Simulation summary

Q: What does r²SCAN+rVV10 give for a surface O atom (bonded to 3 Hf; 3.9 Å below the adsorbate-free surface's top heavy atom) beside intact adsorbed Sn(NMe2)4 on amorphous HfO2 with 6.7 OH per nm² (coverage 0.84 per nm²) (remark: one small patch, and a learned potential made the glass; at best metastable, as a reacted form is lower; a bond of the surface opens)?
A: The length of the shortest oxygen–hafnium bond is 1.98 Å and the longest O-Hf bond distance is 2.19 Å.